DFT results

decomposition of adsorbed Hf(NH2)Cl3 to adsorbed HfCl3 and adsorbed NH2 on Hf/N-terminated HfN(100)
functional: rev-vdW-DF2
remark: the program warned about an electronic state
dTS(Hf-N), breaking bond: 3.26 angstrom
ν‡ (magnitude of the imaginary frequency, fixed slab): 126 cm⁻¹
net atomic Bader charges summed over the adsorbate in the transition state: -1.15 e
zero-point energy correction to the forward activation energy: -0.02 eV